{"formula": "methylated amorphous SiO2 (a model of SiOCH), with 2.8 Si-CH3 and 1.4 OH per nm²", "case": "reaction O-H* + Ru(chd)(CO)3 → O-Ru(CO)3(chd·H)* (Ru(chd)(CO)3 = tricarbonyl(1,3-cyclohexadiene)ruthenium) at a full inhibitor layer of (dimethylamino)trimethylsilane (bound by SiMe3(NMe2) + H* → SiC3H9* + C2H7N; 0.7 per nm²), 1.45 nm² cell, gas at 10 Pa", "xc": "transition-state theory on ωB97M-V//r2SCAN+rVV10", "remark": "not checked against measurements; from a constrained structure, not a true saddle; one patch of a glass that a learned potential made; the final products' energy is unknown; the slab may have a lower form; with estimated vibrations", "log10 of the net rate per site in s⁻¹ at 150 °C, ignoring competing reactions": -43.5, "log10 of the net rate per site in s⁻¹ at 250 °C, ignoring competing reactions": -35.7, "log10 of the net rate per site in s⁻¹ at 350 °C, ignoring competing reactions": -30.4}
{"formula": "low-density a-InGaZnO4 model with ρ = 4.75 g·cm⁻³", "case": "In atom (neighbours O at 2.12, 2.13, 2.16, 2.22 and 2.54 Å; H at 2.03 Å; nearest metal Zn at 3.00 Å; 2.03 Å from the defect) at an O vacancy holding one H (charge +1; as H on metal; the missing O was bonded to 3 In; nearest metals In at 2.0 Å, In at 2.2 Å, In at 2.3 Å, Ga at 3.2 Å and Zn at 3.6 Å)", "xc": "DFT (r2SCAN)", "remark": "such values missed their lab check, which had only other elements; a learned potential made the glass", "¹¹⁵In C_Q [MHz]": 234, "quadrupolar asymmetry parameter ηQ": 0.34}
{"formula": "chlorinated monoclinic HfO2(-111), with 2.3 terminal Cl and 6.9 bridging Cl per nm²", "case": "one impact of a neutral 25 eV Ar atom, incident along the normal, aimed at a point 0.1 Å from the highest Hf atom, on a line that passes 0.10 Å from Hf at the top and 1.27 Å from O 1.5 Å below the top, slab at 0 K, at the moment of the greatest force on the projectile", "xc": "r2SCAN+rVV10 on r2SCAN geometries", "remark": "not checked against measurements; one trajectory, not a mean", "system potential energy measured from that of the unperturbed target and the free projectile [eV]": 18.19}